First-principles data

Calculations on Lu$_{4}$Si$_{3}$GeO$_{14}$ (#166) with DFT (r2SCAN) yield an electron effective mass m* of 0.55 m₀. Calculations on MgAl$_{2}$Se$_{2}$Te$_{2}$ (#5) with DFT (PBEsol) yield an electron effective mass m* of 0.29 m₀.